NaMgSb (P4/nmm), temperature: 900, bands: hse06, carriers: holes, doping: 19 by perturbation theory (r²SCAN) → ε_∞ used in AMSET 7.7
MnAl₃Sb₃Se (R3m) by HSE → theoretical E_g (direct) 0.99 eV, mass per unit volume 4.21 g/cm3, E_hull (compound itself excluded from the hull) 22 meV atom⁻¹
CsTa(BO₃)₂ (R3̄m) by HSE → theoretical band gap 4.55 eV
PbBiTe₄ (P3̄m1) by r²SCAN → formation enthalpy -0.25 eV/atom
MgInSbTe (R3m) by r²SCAN+rVV10 → net spin moment 0.00 μB/atom
SrCN₂ (C2/m) by r²SCANh → net spin moment 0.00 μB/atom
Tc2Os3C (P63/mmc), (10-10) surface by r²SCAN → E_vac − E_F 4.98 eV
MgGa₅N₆ (P31m) by r²SCAN → atomic volume 11.6 Å³ per atom